a P vacancy near the interface of pseudomorphic In0.5Ga0.5As on InP(001), 2.3 Å into the InP from interface 1, at a site bonded to 4 In; TASK (remark: one site in one model; the same calculation in HSE06 missed its lab check); energy of the +1/-1 transition level relative to the valence-band edge of In0.5Ga0.5As 0.46 eV
B1 MgO, complex of Al replacing Mg and Sc replacing Mg (Al_Mg–Sc_Mg), charge +1, spin 1/2, about C2v symmetry, nucleus: Mg with 6 O at 2.08 to 2.35 Å, 2.99 Å from the atom with the most spin, mean of 2 alike; hybrid DFT (HSE06) (remark: the isotropic part lacks core polarization); ²⁵Mg isotropic hyperfine coupling constant -3.55 MHz; anisotropic ²⁵Mg hyperfine coupling constant b (A∥ = a + 2b) -0.47 MHz